DFT results

Q: What does r2SCAN give for an In atom (bonded to 5 O; 3.86 Å from the defect) at an O vacancy (charge 0; the missing O was bonded to 2 In and 1 Ga; nearest metals Ga at 1.7 Å, In at 2.0 Å, In at 2.5 Å, Zn at 2.9 Å and In at 3.0 Å) in amorphous InGaZnO4 cooled from the melt at 270 K/ps (remark: such values missed their lab check, which had only other elements; a learned potential made the glass)?
A: The ¹¹⁵In NMR quadrupolar coupling parameter C_Q is 77 MHz and the asymmetry parameter η of the electric field gradient tensor is 0.88.